DFT results

Q: What does LAK on r2SCAN geometries give for an In atom (bonded to 5 O; 3.88 Å from the defect) at an O vacancy holding two H (charge 0; as two H on metals; the missing O was bonded to 2 Ga and 1 Zn; nearest metals Ga at 1.9 Å, Zn at 2.1 Å, Ga at 2.2 Å, In at 3.4 Å and Ga at 3.7 Å) in amorphous InGaZnO4 with a low mass density of 5.24 g cm⁻³ (remark: such values missed their lab check, which had only other elements; a learned potential made the glass)?
A: The indium-115 quadrupolar coupling C_Q is 284 MHz.